{"formula": "Ta(NtBu)(NEt2)3 adsorbed on Si(100)-(2×1), with one Cl on each dimer atom", "case": "coverage 0.42 per nm², intact", "xc": "r2SCAN+rVV10", "remark": "the gap nearly closes, so it's sensitive to the cell and method", "surface preparation energy (distortion to the adsorption geometry) [eV]": 0.01, "deformation energy of the adsorbate [eV]": 0.05, "E_int between the deformed adsorbate and surface [eV]": -0.78, "ΔEc,nl on adsorption (nonlocal dispersion term) [eV]": -0.62}
{"formula": "aqueous equilibrium [TeOF5]⁻ + HF ⇌ [TeF6(OH)]⁻", "xc": "PBE0-D3(BJ)/SMD//B3LYP-D4 with no outer waters", "remark": "not checked against measurements, and ωB97M-V/SMD's mean absolute error on binding constants is 8.1 log units", "logarithm of the equilibrium constant (log_10 K) at 25 °C": -11.9}
{"formula": "a-In-Ga-O (cation ratio In:Ga = 1:5)", "case": "O atom (bonded to 3 Ga; to 1 In and 3 Ga without the defect; 3.47 Å from the defect) at interstitial H (charge +1; as a hydroxyl; nearest metals Ga at 2.3 Å, Ga at 2.4 Å, Ga at 2.5 Å, Ga at 2.8 Å and Ga at 3.4 Å)", "xc": "r²SCAN", "remark": "such values missed their lab check; a learned potential made the glass; includes a lasting rearrangement of the glass; the sign means little, as η is near 1", "¹⁷O quadrupolar coupling constant C_Q [MHz]": 2.13, "quadrupolar asymmetry": 1}
{"formula": "atomic Cl adsorbed on bare monoclinic HfO₂(001)", "case": "coverage 0.95 per nm²", "xc": "HSE06-D3//r2SCAN+rVV10", "remark": "not checked against measurements; the surface is metastable, as it has a lower form; a bond of the surface opens", "adsorption energy, defined as E(adsorbate/surface) − E(surface) − E(free adsorbate) [eV]": -2.25, "ΔE_ads relative to ½ Cl₂(g) [eV]": -0.94}
{"formula": "the gas-phase dissociative ionization e⁻ + GaH2(NMe3) → GaH(NMe3) + H⁺ + 2 e⁻", "xc": "PBE0-D3(BJ)//ωB97X-D3(BJ)", "remark": "not checked against measurements", "0 K thermochemical threshold energy [eV]": 15.61}
{"formula": "Co", "sg": "P6₃/mmc", "case": "freestanding (101̄0) thin film (t = 1.06 nm), 10 atomic layers, both faces Co-terminated and cut 0.71 Å above the next layer, 300 K, current along [0001]", "xc": "RPBE on rescaled PBEsol geometries", "remark": "not checked against measurements", "ballistic conductance per width G/W at -0.2 eV relative to the Fermi level [G₀/nm]": 13.7, "ballistic conductance per width G/W at -0.1 eV relative to the Fermi level [G₀/nm]": 13.6, "ballistic conductance per width G/W at +0.1 eV relative to the Fermi level [G₀/nm]": 14.7, "ballistic conductance per width G/W at +0.2 eV relative to the Fermi level [G₀/nm]": 15.0}
{"formula": "GaN (101̄0) surface, no adsorbates", "case": "etch step *GaCl + Cl2(g) → *GaCl-Cl + Cl (on 1 N) (Cl2 splitting its Cl-Cl bond; once the site has reacted with 1 Cl2), 0.99 nm² cell", "xc": "r2SCAN+rVV10", "remark": "not checked against measurements; a barrierless path may exist; a higher saddle may lie on the way; a lower path may exist; the saddle covers only a later part of the step", "ΔE‡ relative to the initial state [eV]": 0.57, "transition-state energy relative to the separated reactants [eV]": -2.38}
{"formula": "decomposition of surface-bound Rh(CH₂CHCH₂) to Rh* and CH₂CHCH₂* on Al/Rh-terminated RhAl (110)", "xc": "optB88-vdW//rev-vdW-DF2", "remark": "this method puts whole depositions too far uphill", "ΔEr (each adsorbed species calculated separately) [eV]": 0.31}